Calculated properties

Calculations on the neutral Ti vacancy (V_{Ti}) in SnTi2Pb3O9 [#25] (cell size N_atoms = 30) with r²SCAN yield an avg. 1NN radial relaxation around the defect (+ outward, − inward) of 0.239 angstrom and a max. displacement of host atoms of 1.244 angstrom.
With r2SCAN+rVV10, we obtain for neutral W on the S site (W_{S}) (site 5 of 6) in WTaS3Te [#1] (cell size N_atoms = 24) an avg. 1NN radial relaxation around the defect (+ outward, − inward) of -0.070 angstrom and a max. displacement of host atoms of 0.257 angstrom.
With r²SCAN, we obtain for neutral In on the Zn site (In_{Zn}) in InZnRhSr [#160] (cell size N_atoms = 32) an avg. 1NN radial relaxation around the defect (+ outward, − inward) of 0.045 angstrom and a max. displacement of host atoms of 0.158 angstrom.
Calculations on a neutral Sr vacancy in SrPbCdO2Cl2 [Cm] (28-atom cell) with r²SCAN yield an avg. 1NN radial relaxation around the defect (+ outward, − inward) of 0.217 angstrom and a max. displacement of host atoms of 0.260 angstrom.
Calculations on neutral Al on the Ti site (Al_{Ti}) in Al2Fe3Ti [#123] (cell size N_atoms = 24) with PBEsol yield an avg. 1NN radial relaxation around the defect (+ outward, − inward) of 0.005 angstrom and a max. displacement of host atoms of 0.006 angstrom.
With r²SCAN, we obtain for a neutral In vacancy (site 3 of 5) in In5GaP2Sb4 [Cm] (24-atom cell) an avg. 1NN radial relaxation around the defect (+ outward, − inward) of -0.239 angstrom and a max. displacement of host atoms of 0.346 angstrom.
Calculations on the neutral Ca vacancy (V_{Ca}) (site 1 of 2) in ZrHfCa2Sb4 [#10] (cell size N_atoms = 32) with r²SCAN yield an avg. 1NN radial relaxation around the defect (+ outward, − inward) of -0.056 angstrom and a max. displacement of host atoms of 0.085 angstrom.
With r²SCAN, we obtain for a neutral Sc-on-Co antisite in Sc4RuCo [I422] (24-atom cell) an avg. 1NN radial relaxation around the defect (+ outward, − inward) of 0.155 angstrom and a max. displacement of host atoms of 0.222 angstrom.
With r²SCAN, we obtain for a neutral Ta vacancy in TaTi3C4 [Cmmm] (48-atom cell) an avg. 1NN radial relaxation around the defect (+ outward, − inward) of 0.067 angstrom and a max. displacement of host atoms of 0.085 angstrom.
With r²SCAN, we obtain for a neutral Pd vacancy in CsRbPdS2 [Imm2] (35-atom cell) an avg. 1NN radial relaxation around the defect (+ outward, − inward) of 0.052 angstrom and a max. displacement of host atoms of 0.260 angstrom.
With r²SCAN, we obtain for a neutral Ta vacancy (next to 4 Al, 4 Ru and 4 Ta) in Ta3Ru2Al [P4/mmm] (24-atom cell) an avg. 1NN radial relaxation around the defect (+ outward, − inward) of -0.012 angstrom and a max. displacement of host atoms of 0.108 angstrom.
With r²SCAN, we obtain for the neutral Co vacancy (V_{Co}) in Ga4CoCa [#51] (cell size N_atoms = 24) an avg. 1NN radial relaxation around the defect (+ outward, − inward) of -0.006 angstrom and a max. displacement of host atoms of 0.270 angstrom.
Calculations on the neutral N vacancy (V_{N}) (4-fold site) in Hf2SrN3 [#71] (cell size N_atoms = 30) with r²SCAN yield an avg. 1NN radial relaxation around the defect (+ outward, − inward) of 0.013 angstrom and a max. displacement of host atoms of 0.080 angstrom.
With r²SCAN, we obtain for the neutral As vacancy (V_{As}) (site 4 of 5) in Ga3In4P2As5 [#160] (cell size N_atoms = 42) an avg. 1NN radial relaxation around the defect (+ outward, − inward) of -0.266 angstrom and a max. displacement of host atoms of 0.471 angstrom.
Calculations on the neutral Si vacancy (V_{Si}) in AlCoSi [#216] (cell size N_atoms = 24) with r²SCAN yield an avg. 1NN radial relaxation around the defect (+ outward, − inward) of 0.010 angstrom and a max. displacement of host atoms of 0.018 angstrom.
Calculations on a neutral Sn vacancy in Sc2ZnSnN4 [Pm] (32-atom cell) with r²SCAN yield an avg. 1NN radial relaxation around the defect (+ outward, − inward) of 0.338 angstrom and a max. displacement of host atoms of 0.840 angstrom.
With r²SCAN, we obtain for neutral Sc on the Ga site (Sc_{Ga}) in Ga2Zn2Pt2Sc [#166] (cell size N_atoms = 28) an avg. 1NN radial relaxation around the defect (+ outward, − inward) of 0.048 angstrom and a max. displacement of host atoms of 0.192 angstrom.
With r²SCAN, we obtain for a neutral In vacancy (site 3 of 5) in In5Ga2P5As2 [Imm2] (28-atom cell) an avg. 1NN radial relaxation around the defect (+ outward, − inward) of -0.489 angstrom and a max. displacement of host atoms of 1.210 angstrom.
With r²SCAN, we obtain for a neutral Ge vacancy in Na2FeGeS4 [I-4] (32-atom cell) an avg. 1NN radial relaxation around the defect (+ outward, − inward) of 0.104 angstrom and a max. displacement of host atoms of 0.755 angstrom.
With r²SCAN, we obtain for a neutral Sn vacancy in Au5Sn2Sb2 [C2/m] (27-atom cell) an avg. 1NN radial relaxation around the defect (+ outward, − inward) of -0.039 angstrom and a max. displacement of host atoms of 0.595 angstrom.
Calculations on neutral S on the Se site (S_{Se}) (site 3 of 3) in PtZrSSe3 [#6] (cell size N_atoms = 24) with r2SCAN+D3(BJ) yield an avg. 1NN radial relaxation around the defect (+ outward, − inward) of -0.018 angstrom and a max. displacement of host atoms of 0.032 angstrom.
With r²SCAN, we obtain for the neutral B vacancy (V_{B}) (site 2 of 3) in Al2ScB3N6 [#8] (cell size N_atoms = 36) an avg. 1NN radial relaxation around the defect (+ outward, − inward) of 0.328 angstrom and a max. displacement of host atoms of 0.889 angstrom.
With HSE06, we obtain for the neutral H vacancy (V_{H}) (site 2 of 2) in CsH4AlO2F4 [#15] (cell size N_atoms = 24) an avg. 1NN radial relaxation around the defect (+ outward, − inward) of 0.151 angstrom and a max. displacement of host atoms of 0.223 angstrom.
Calculations on the neutral Sr vacancy (V_{Sr}) (3-fold site) in Zn2Sr2Sb2O [#194] (cell size N_atoms = 42) with r²SCAN yield an avg. 1NN radial relaxation around the defect (+ outward, − inward) of 0.257 angstrom and a max. displacement of host atoms of 0.316 angstrom.
Calculations on the neutral C vacancy (V_{C}) (site 4 of 4) in Zr3Hf4C7 [#166] (cell size N_atoms = 42) with r²SCAN yield an avg. 1NN radial relaxation around the defect (+ outward, − inward) of 0.109 angstrom and a max. displacement of host atoms of 0.111 angstrom.
Calculations on a neutral Nb-on-V antisite in HfNb2VN4 [P3m1] (32-atom cell) with r²SCAN yield an avg. 1NN radial relaxation around the defect (+ outward, − inward) of 0.038 angstrom and a max. displacement of host atoms of 0.041 angstrom.
Calculations on the neutral Rh vacancy (V_{Rh}) (14-fold site) in Ga4CoRh3 [#123] (cell size N_atoms = 32) with PBEsol yield an avg. 1NN radial relaxation around the defect (+ outward, − inward) of -0.040 angstrom and a max. displacement of host atoms of 0.090 angstrom.
With r²SCAN, we obtain for neutral Ta on the Zr site (Ta_{Zr}) in Ta2ZrC3 [#15] (cell size N_atoms = 36) an avg. 1NN radial relaxation around the defect (+ outward, − inward) of -0.045 angstrom and a max. displacement of host atoms of 0.048 angstrom.
With PBEsol, we obtain for neutral Te on the S site (Te_{S}) (site 3 of 3) in Hg3Cd3S5Te [#8] (cell size N_atoms = 36) an avg. 1NN radial relaxation around the defect (+ outward, − inward) of 0.208 angstrom and a max. displacement of host atoms of 0.276 angstrom.
With r2SCAN+D3(BJ), we obtain for the neutral Se vacancy (V_{Se}) (site 4 of 6) in BiSb5Se6Te3 [#1] (cell size N_atoms = 30) an avg. 1NN radial relaxation around the defect (+ outward, − inward) of -0.045 angstrom and a max. displacement of host atoms of 0.284 angstrom.
With PBEsol, we obtain for a neutral Rb vacancy (site 2 of 2) in Rb2Li4SbBi [Pmm2] (32-atom cell) an avg. 1NN radial relaxation around the defect (+ outward, − inward) of -0.034 angstrom and a max. displacement of host atoms of 0.152 angstrom.
With r²SCAN, we obtain for the neutral Si vacancy (V_{Si}) in SnCd2SiAs4 [#121] (cell size N_atoms = 32) an avg. 1NN radial relaxation around the defect (+ outward, − inward) of -0.348 angstrom and a max. displacement of host atoms of 0.379 angstrom.